DFT results

CO overlayer on δ-Ni<sub>2</sub>Si(100) with Ni termination (Miller indices for b < a < c) (slab cell with a surface area of 1.05 nm²) was studied in rev-vdW-DF2, where its work function of the adsorbate-covered surface at 7.6 per nm² equals 5.76 eV, its Bader net charge per adsorbed species (mean) at 7.6/nm² equals -0.16 e, its work function of the adsorbate-covered surface at 8.6 per nm² equals 5.75 eV, its Bader net charge per adsorbed species (mean) at 8.6/nm² equals -0.17 e, its work function of the adsorbate-covered surface at 9.6 per nm² equals 5.72 eV and its Bader net charge per adsorbed species (mean) at 9.6/nm² equals -0.18 e.
A freestanding (110) thin film (t = 0.71 nm) of CuAl<sub>2</sub> (space group I4/mcm, tetragonal) (7-atomic-layer slab, Al-terminated on both sides, unrelaxed spacing of 0.77 Å to the subsurface Cu layer) was studied in RPBE on rescaled r²SCAN geometries (remark: this method missed its lab check on elements' work functions), where its work function Φ equals 4.36 eV.
NH<sub>2</sub> on Ru(10-11) (slab cell with a surface area of 0.93 nm²) was studied in rev-vdW-DF2, where its work function of the adsorbate-covered surface at 1.1 per nm² equals 4.74 eV, its Bader net charge per adsorbed species (mean) at 1.1/nm² equals -0.31 e, its work function of the adsorbate-covered surface at 4.3 per nm² equals 3.64 eV, its Bader net charge per adsorbed species (mean) at 4.3/nm² equals -0.35 e, its work function of the adsorbate-covered surface at 7.6 per nm² equals 2.84 eV and its Bader net charge per adsorbed species (mean) at 7.6/nm² equals -0.37 e.
an adlayer of AlF on the Al termination of Al<sub>3</sub>Ti(110) (slab cell with a surface area of 1.4 nm²) was studied in rev-vdW-DF2, where its work function of the adsorbate-covered surface at 0.7 per nm² equals 4.59 eV, its Bader net charge per adsorbed species (mean) at 0.7/nm² equals -0.21 e, its work function of the adsorbate-covered surface at 2.1 per nm² equals 4.92 eV, its Bader net charge per adsorbed species (mean) at 2.1/nm² equals -0.11 e, its work function of the adsorbate-covered surface at 6.4 per nm² equals 5.23 eV and its Bader net charge per adsorbed species (mean) at 6.4/nm² equals -0.14 e.
a coherently strained Pb film on a WSe<sub>2</sub> monolayer (θ = 1 ML) was studied in r²SCAN+rVV10, where its WF equals 4.22 eV, its shortest distance between the first layer and substrate Se atoms equals 3.53 Å, its Bader partial charge per atom in the first layer equals 0.05 e and its magnitude of the topmost atomic layer's Hirshfeld magnetic moment per atom (spin only) equals 0.00 Bohr magnetons.
An unsupported nanowire of diameter 0.47 nm with its axis along [100], made of Au (space group Fm-3m, cubic) (4 atoms in one repeat length) was studied in PBEsol on rescaled r²SCAN geometries (remark: this method missed its lab check on elements' work functions), where its work function Φ equals 5.26 eV.
Within r²SCAN+rVV10, initially bare Pd(111), after adsorbing 7.6 H per nm² (0.79 nm² cell) (remark: its electronic state is in doubt; r2SCAN+rVV10's magnetism here may be an artefact; this method missed its lab check on level shifts) is found to have a Φ of 5.44 eV and a work function shift with respect to the unmodified surface of 0.18 eV.
an adlayer of TaCp on Al-terminated Al3Ta(110) (slab cell with a surface area of 1.4 nm²) was studied in rev-vdW-DF2 (remark: a forced packing, past saturation), where its work function of the adsorbate-covered surface at 5.0 per nm² equals 3.26 eV and its Bader net charge per adsorbed species (mean) at 5.0/nm² equals -0.32 e.
an adlayer of TiCp on Al-terminated γ-TiAl(110) (slab cell with a surface area of 1.83 nm²) was studied in rev-vdW-DF2, where its work function of the adsorbate-covered surface at 2.7 per nm² equals 3.92 eV and its Bader net charge per adsorbed species (mean) at 2.7/nm² equals 0.38 e.
an adlayer of N(CH3)3 on Rh(111) (1.01 nm² cell) was studied in rev-vdW-DF2, where its work function of the adsorbate-covered surface at 1.0 per nm² equals 4.21 eV, its Bader net charge per adsorbed species (mean) at 1.0/nm² equals 0.16 e, its work function of the adsorbate-covered surface at 2.0 per nm² equals 3.48 eV, its Bader net charge per adsorbed species (mean) at 2.0/nm² equals 0.09 e, its work function of the adsorbate-covered surface at 3.0 per nm² equals 3.03 eV and its Bader net charge per adsorbed species (mean) at 3.0/nm² equals 0.06 e.
Within RPBE//r²SCAN+rVV10, bare W(110) following chlorine adsorption, 14.2 × 10¹⁴ cm⁻² Cl added (0.85 nm² slab cell) (remark: a rebuilt layer, which a real surface needn't reach; r2SCAN+rVV10 missed its lab check on level shifts) is found to have a Φ of 5.42 eV and a work function shift with respect to the unmodified surface of 0.77 eV.
initially bare RuAl(110), after adsorbing 1.0 Br per nm² (1.00 nm² cell) was studied in RPBE//r²SCAN+rVV10 (remark: r2SCAN+rVV10 missed its lab check on level shifts; r2SCAN+rVV10's magnetism here may be an artefact), where its Φ equals 4.65 eV and its work function shift with respect to the unmodified surface equals 0.07 eV.